SrLaCu2As2 in P-3m1, No. 164, (11-20) face, 6.2 Å thick / HSE / computed band gap 0.00 eV
Ag3Cu in P4/mmm, (110) surface, 8.0 Å film / WC / computed band gap 0.00 eV
LiNbOsSn in F-43m, No. 216, (110) face, 8.9 Å thick / HSE / computed band gap 0.00 eV
KYSiSe4 in P21, No. 4 / GGA-PBEsol / computed band gap 2.10 eV
CdSn5TeS5 in Cm, No. 8 / B3LYP / computed band gap 1.60 eV
BaCuPS4 in I-4, No. 82, (100) face, 10.1 Å thick / r²SCAN / computed band gap 2.31 eV
MgInBr3 in Pnma, (010) surface, 7.8 Å film / r2SCAN+rVV10 / computed band gap 3.58 eV
Ti2NbCo3 in Imma, No. 74, (001) face, 17.6 Å thick / HSE / computed band gap 0.00 eV
Sc8Ag4Zn3Cd in Fmm2, No. 42 / r²SCAN / computed band gap 0.00 eV
ZrTiCu in P4/nmm, No. 129 / r2SCAN+rVV10 / computed band gap 0.00 eV
IrSbAs, (001) film, about 9 Å thick (on the ordered crystal's own axes), with Bi for the outermost As / r²SCAN / computed band gap 0.00 eV
InAl4As2Sb3 in Cm / vdW-DF3-opt1 / computed band gap 0.81 eV
ZrVSe4 in P2/m, No. 10, ultrathin sheet, layer number N = 1 / HSE06+D3(BJ) / computed band gap 0.00 eV
Be2AsN3 in Cmc21 / HSE / computed band gap 5.13 eV
Ag2Cu7 in I4/mmm / GGA-PBEsol / computed band gap 0.00 eV
V4Cr3 in Cm, No. 8 / HSE / computed band gap 0.00 eV
AlGa3Ge4Se4 in Pm, No. 6 / HSE06+D3(BJ) / computed band gap 1.18 eV
RbNaSe in P4/nmm, No. 129, (100) face, 7.2 Å thick / HSE / computed band gap 2.29 eV
In2SeS, ultrathin sheet / PBE0@PBE / computed band gap 3.05 eV
PdNiIn3 in P-3m1, No. 164, (10-10) face, 7.7 Å thick / r²SCAN / computed band gap 0.00 eV
CuAg3Si2Se6 in P1, No. 1 / HSE / computed band gap 0.67 eV
ScCuSSe in C2/m, No. 12 / HSE / computed band gap 1.77 eV
Cr2PdTe6 in P-31m, No. 162, ultrathin sheet, layer number N = 1 / HSE / computed band gap 0.00 eV
V5S4 in I4/m, No. 87 / GGA-PBEsol / computed band gap 0.00 eV
Ir2Co2NiAl5 in P2/m, No. 10, (110) face, 5.3 Å thick / PBEsol+DMFT / computed band gap 0.00 eV
RbSnCl3 in P21/m, (100) surface, 22.0 Å film / HSE / computed band gap 4.05 eV
YZr2Ga in Cmcm, No. 63, (110) face, 4.2 Å thick / HSE / computed band gap 0.00 eV
Al5S8 in F-43m, No. 216 / r²SCAN / computed band gap 0.00 eV
AlIn4NAs3Sb in Cm, No. 8 / HSE / computed band gap 0.00 eV
PtPdTe3Se in P3m1, No. 156, ultrathin sheet, 3-layer / HSE06+D3(BJ) / computed band gap 0.00 eV
WCo2Pt in I-4m2, No. 119, (100) face, 5.5 Å thick / PBEsol+DMFT / computed band gap 0.00 eV
CaGa2AsPO7 in R3 / DD-r2SCANH / computed band gap 6.37 eV